{"formula": "B2 PdAl", "sg": "Pm-3m", "case": "at 10 GPa", "xc": "revPBE", "electronic DOS in a window of about ±0.2 eV centered on the Fermi energy [states/eV per atom]": 0.311, "average Fermi velocity [10⁵ m/s]": 9.983}
{"formula": "tetragonal Al₂CuNi", "sg": "P4mm", "case": "on the lattice of PtCuAl2", "xc": "r2SCAN", "electronic DOS in a window of about ±0.2 eV centered on the Fermi energy [states/eV per atom]": 0.425, "average Fermi velocity [10⁵ m/s]": 6.738}
{"formula": "1T-S₂Ta", "xc": "PBE+D3(BJ)", "electronic DOS in a window of about ±0.2 eV centered on the Fermi energy [states/eV per atom]": 0.465, "average Fermi velocity [10⁵ m/s]": 5.598, "modulus of rigidity (Hill average) [GPa]": 41.03, "polycrystalline Young's modulus (Hill) [GPa]": 97.85, "single-crystal elastic constant C11 [GPa]": 184.5, "single-crystal elastic constant C12 [GPa]": 31.57}
{"formula": "orthorhombic O₄TaTi", "sg": "Cmmm", "xc": "RPBE", "electronic DOS in a window of about ±0.2 eV centered on the Fermi energy [states/eV per atom]": 0.520, "spin polarization near EF [%]": 48.32, "largest on-site spin moment [μ_B]": 0.361}